Simulation summary

Formula  Symmetry  Case  Theory  Remark  Result  expt.
thorite (ThSiO4)  -  -  HSE06+BSE  doubtful  binding energy of the lowest direct exciton 1.052 eV; energy of the lowest bright exciton 5.984 eV; refractive index at 589 nm with excitons 1.907  refractive index = 1.8 (thorite, at 589 nm)
ScLi2O2F  #164  -  HSE06+BSE  -  binding energy of the lowest direct exciton 1.221 eV; energy of the lowest bright exciton 5.348 eV; refractive index at 589 nm with excitons 1.891  -
ScSeF  #12  +1.5% isotropic strain within the (001) plane  G0W0+BSE  -  binding energy of the lowest direct exciton 0.354 eV; refractive index at 589 nm with excitons 2.538  -
BS  #42  -  HSE06+BSE  -  binding energy of the lowest direct exciton 0.362 eV; energy of the lowest bright exciton 3.799 eV; refractive index at 589 nm with excitons 2.617  -
Li2B2ZrO6  R-3m  -  HSE06+BSE  -  binding energy of the lowest direct exciton 0.821 eV; refractive index at 589 nm with excitons 1.863  -
ceria (CeO2)  #225  uniaxially strained by +1.6% along [110]  HSE06+BSE  doubtful  binding energy of the lowest direct exciton 0.411 eV; energy of the lowest bright exciton 3.213 eV; refractive index at 589 nm with excitons 2.733  unstrained CeO2 (fluorite, Fm-3m): refractive index = 2.1 (visible)
gurimite (V2Ba3O8)  -  at 12 GPa  HSE06+BSE  -  binding energy of the lowest direct exciton 1.754 eV; energy of the lowest bright exciton 4.047 eV; refractive index at 589 nm with excitons 2.061  -
N  #71  -  HSE06+BSE  -  binding energy of the lowest direct exciton 6.065 eV; energy of the lowest bright exciton 7.533 eV; refractive index at 589 nm with excitons 1.431  N2 (solid): refractive index = 1.22 (at 488 nm, 60 K)
C2BrNO  #2  at 1.5 GPa  HSE06+BSE  -  binding energy of the lowest direct exciton 3.020 eV; energy of the lowest bright exciton 2.726 eV  -
PbGaIO6  #149  +1% isotropic strain within the (0001) plane  G0W0+BSE  -  binding energy of the lowest direct exciton 0.518 eV; energy of the lowest bright exciton 4.168 eV; refractive index at 589 nm with excitons 2.025  -
C3BrN  P21/m  at 3 GPa  HSE06+BSE  -  binding energy of the lowest direct exciton 1.543 eV; refractive index at 589 nm with excitons 2.257  -
AlBi2O4F  #12  -  HSE06+BSE  -  binding energy of the lowest direct exciton 0.488 eV; refractive index at 589 nm with excitons 2.273  -
TiHf2SiO8  #119  -  HSE06+BSE  -  binding energy of the lowest direct exciton 0.592 eV; energy of the lowest bright exciton 4.880 eV; refractive index at 589 nm with excitons 2.101  -
ScOF  Pnma  -  HSE06+BSE  -  binding energy of the lowest direct exciton 1.159 eV; energy of the lowest bright exciton 5.943 eV; refractive index at 589 nm with excitons 1.984  -
AgCNS  R3m  -  HSE06+BSE  -  binding energy of the lowest direct exciton 0.706 eV; energy of the lowest bright exciton 3.110 eV; refractive index at 589 nm with excitons 2.066  -
ordered Mg0.8Zn0.2O  #71  at 8 GPa  HSE06+BSE  -  binding energy of the lowest direct exciton 0.544 eV; refractive index at 589 nm with excitons 1.848  -